First-principles data

## As4SeS3Br4 (space group Cm)
BEEF-vdW results
remark: doubtful: the cell and its end members may not have kept one structure
energy of mixing from AsSBr and AsSeBr in the P21/m structure: -5.240 meV/atom